DFT results

compound  space group  case  method  result
WMoTe4  Cmm2  sheet, 1 layer  r2SCAN+rVV10  avg. NN distance r_NN 2.720 Å; thickness between the outermost atoms 3.595 Å; cell length a 3.539 Å; unit-cell parameter b 6.132 Å
monoclinic Mg-Rh-Zn compound Mg3Rh2Zn4  C2/m  (100) surface, film thickness 4.2 Å  r2SCAN  avg. NN distance r_NN 2.548 Å; film thickness measured between the outermost atomic centers 3.218 Å; minimum nearest-neighbour distance 2.471 Å
orthorhombic Ba-Ir-In compound BaIrIn2  Cmcm  (001) surface, film thickness 4.0 Å  r2SCAN  avg. NN distance r_NN 2.803 Å; film thickness measured between the outermost atomic centers 3.007 Å; minimum nearest-neighbour distance 2.729 Å
CaAuGa  -  (100) film, about 8 Å thick (on the ordered crystal's own axes), with Ba for the outermost Ca  PBEsol  avg. NN distance r_NN 2.769 Å; thickness between the outermost atoms 7.522 Å; distance from a substituent to the closest unsubstituted atom of the slab 3.301 Å
rhombohedral Sr-Ir-Zn compound Sr2IrZn  R3m  (11-20) surface, film thickness 6.5 Å  r2SCAN  avg. NN distance r_NN 2.747 Å; film thickness measured between the outermost atomic centers 4.292 Å; minimum nearest-neighbour distance 2.395 Å
Hg2ZnTe3  I-4m2  (100) surface, 9.0 Å film  HSE06  avg. NN distance r_NN 2.704 Å; film thickness measured between the outermost atomic centers 7.349 Å; minimum nearest-neighbour distance 2.608 Å
tetragonal Mg-Ru-Al compound MgRu2Al3  P4/mmm  (101) surface, film thickness 11.7 Å  r2SCAN  avg. NN distance r_NN 2.545 Å; film thickness measured between the outermost atomic centers 10.47 Å; minimum nearest-neighbour distance 2.432 Å
rhombohedral Mg2BiN (magnesium bismuth nitride)  R-3m  (11-20) surface, film thickness 6.6 Å  r2SCAN  avg. NN distance r_NN 2.307 Å; film thickness measured between the outermost atomic centers 4.890 Å; minimum nearest-neighbour distance 1.987 Å
BaRh2Zn  R-3m  (11-20) surface, 8.8 Å film  r2SCAN  avg. NN distance r_NN 2.616 Å; film thickness measured between the outermost atomic centers 6.998 Å; minimum nearest-neighbour distance 2.486 Å
monoclinic Ba-Pd-Zn compound Ba3Pd2Zn4  C2/m  (110) surface, film thickness 8.3 Å  r2SCAN  avg. NN distance r_NN 2.734 Å; film thickness measured between the outermost atomic centers 6.993 Å; minimum nearest-neighbour distance 2.462 Å
Sc5Bi4Te  I4/m  (100) surface, 9.3 Å film  r2SCAN  avg. NN distance r_NN 2.898 Å; film thickness measured between the outermost atomic centers 8.947 Å; minimum nearest-neighbour distance 2.819 Å
tetragonal CaNi4Sb2 (calcium nickel antimonide)  P4_2/mnm  (100) surface, film thickness 11.3 Å  r2SCAN  avg. NN distance r_NN 2.503 Å; film thickness measured between the outermost atomic centers 11.34 Å; minimum nearest-neighbour distance 2.297 Å